DFT results

When LaCuIn3 [I4mm, #107] is calculated with r2SCAN, the unit cell dimension a is 4.552 Å, the lattice parameter c is 11.56 Å, the mass density is 7.583 g cm⁻³, the average nearest-neighbor distance is 2.738 Å and the shortest interatomic distance is 2.517 Å.

We ran PBEsol on a N-for-B substitution (site 1 of 3) in yttrium tetraboride (YB4) [P4/mbm, #127] (1 of 32 replaced) and found that its D(E) averaged from about 0.4 eV below to about 0.4 eV above EF is 0.130 states/eV per atom.

When the (100) face of Cs2CuAuCl2Br4 [I4/mmm, #139] (14.9-Å-thick slab) is calculated with r2SCAN, the electron affinity is 5.3 eV.

When a neutral Mg antisite on the Ni site in MgTiNi [P4/nmm, #129] (24 atoms per supercell) is calculated with r2SCAN, the D(E) averaged from about 0.4 eV below to about 0.4 eV above EF is 0.734 states/eV per atom.

We ran LDA on a Se-for-Cl substitution (site 3 of 3) in ordered ZnCl1.5Br0.5 [Pmm2, #25] (1 of 12 replaced) (remark: doubtful) and found that its theoretical largest spacing between adjacent energy levels near the Fermi level is 2.207 eV.

We ran HSE06 on a Ge-for-Au substitution in L10 AuCu (doped with 12.5% germanium) and found that its D(E) averaged from about 0.4 eV below to about 0.4 eV above EF is 0.256 states/eV per atom.

We ran r2SCAN on a Sb-for-Te substitution in ordered Cd0.5Hg0.5Se0.75Te0.25 [R3m, #160] (1 of 4 replaced) and found that its unit cell dimension a is 4.413 Å, its lattice parameter c is 43.69 Å, its mean dopant–neighbour distance over the 4 closest atoms is 2.749 Å and its relative change in volume per atom is -0.327 %.

We ran PBEsol on a Pt-for-Ge substitution in L12 Ni3Ge (1 of 8 replaced) and found that its substitution energy is 1.8 eV.

We ran PET-OMat-S (machine-learned potential) on a Br-for-Se substitution (next to 1 Hf and 2 Sn) in Hf2ZrSn2Se10 [P-1, #2] (1 of 20 replaced) (remark: doubtful: it includes the strain energy of another functional's geometry) and found that its substitution energy is -0.9 eV.

When ScBi2InO6 [R3, #146] is calculated with MACE-MPA-0+D3(BJ) (machine-learned potential), the E_form is -2.1 eV per atom.

When Ag5Cu3 [R3m, #160] is calculated with r2SCAN, the unit cell dimension a is 2.812 Å, the lattice parameter c is 53.44 Å, the mass density is 9.935 g cm⁻³, the average nearest-neighbor distance is 2.670 Å and the shortest interatomic distance is 2.469 Å.

We ran PBEsol on the (11-20) face of CoPt [R3m, #160] (6.7-Å-thick slab) and found that its D(E) averaged from about 0.2 eV below to about 0.2 eV above EF is 1.233 states/eV per atom, its spin polarization near EF is -42.25 % and its largest single-site spin moment (m_max) is 2.070 μB.

We ran HLE16 on the (110) face of Ga2SnTe [I-42d, #122] (10.9-Å-thick slab) and found that its electron affinity is 4.5 eV.

We ran r2SCAN on a neutral Bi antisite on the Tl site (site 1 of 2) in ScTl2BiSe4 [P2/m, #10] (32 atoms per supercell) and found that its net spin magnetization integrated over the cell is 0.000 μB and its largest single-site spin moment (m_max) is 0.000 μB.

We ran HSE06 on Al substituting for Si in Ge5Si [P31m] (1 in 6) and found that its theoretical largest spacing between adjacent energy levels near the Fermi level is 0.462 eV and its theoretical HOMO-LUMO gap is 0.000 eV.

We ran r2SCAN on the (110) face of B2 PtAl (4.3-Å-thick slab) and found that its D(E) averaged from about 0.2 eV below to about 0.2 eV above EF is 0.549 states/eV per atom.